Calculated properties

[TASK on r²SCAN geometries] InGaZnO4 (R3m) with P on 11.1% of the Zn sites (1.4×10²¹ cm⁻³), crystal with Ga and Zn in separate layers, periodic array of neutral dopants, at the undoped r2SCAN lattice, site symmetry m, no spin-orbit coupling (remark: not checked against measurements; the host is distorted throughout the cell; another form is close in energy, and other methods may prefer it; the valence band edge is ill-defined): calculated mean position of the lowest impurity band within the gap above E_VBM = 0.19 eV, calculated lower edge of the lowest in-gap impurity band relative to the VBM = 0.14 eV, calculated top of the lowest impurity-state band in the gap above the valence band maximum = 0.25 eV, filling fraction of the lowest-lying in-gap impurity band = 100 %, localization on P of the lowest impurity band in the gap = 0.0 %, weight on atoms neighboring P of the lowest impurity band in the band gap = 28 %